diffusion of the Si vacancy along the (103)[010] symmetric tilt grain boundary in C11b MoSi2 by GGA-PBEsol (remark: not checked against measurements) -> defect segregation energy, E_seg, from the MoSi2 bulk to the boundary (negative for attraction) -1.44 eV
diffusion of the interstitial O along the coincidence interface of tetragonal MoSi2(110) with Ti(0001), matched at 4:9 surface cells, rotated by 0.1°, Ti strained by 2.8% and 2.5% by GGA-PBEsol (remark: the same calculation in r2SCAN missed its lab check; an idealized interface; the defect probably lies lower away from the interface) -> defect segregation energy, E_seg, from the MoSi2 bulk to the boundary (negative for attraction) -5.54 eV
diffusion of the Mo self-interstitial along the coincidence interface of tetragonal MoSi2(110) with bcc Ta(110), CSL-type match of 3:7 surface cells, in-plane rotation 24.7°, Ta strain 1.4% and -3.1% by r2SCAN meta-GGA (remark: this method missed its lab check; an idealized interface; metastable, as the host can rebuild around the defect; the defect's lowest form includes an antisite, and might come apart) -> defect segregation energy, E_seg, from the MoSi2 bulk to the boundary (negative for attraction) -3.31 eV
diffusion of the pair of substitutional B and a vacancy on Si sites along the coincidence interface of tetragonal MoSi2(110) with N-terminated TiN(111), 4:9 coincidence cell, rotation angle 0.1°, TiN strained by 0.9% and 0.6% by GGA-PBEsol (remark: the same calculation in r2SCAN missed its lab check; an idealized interface) -> defect segregation energy, E_seg, from the MoSi2 bulk to the boundary (negative for attraction) -1.60 eV
diffusion of the interstitial B along the coincidence interface of tetragonal MoSi2(110) with Ta-terminated WC-type TaN(0001), 4:9 coincidence cell, rotation angle 0.1°, TaN strained by 2.8% and 2.5% by r2SCAN meta-GGA (remark: this method missed its lab check; an idealized interface) -> defect segregation energy, E_seg, from the MoSi2 bulk to the boundary (negative for attraction) -1.84 eV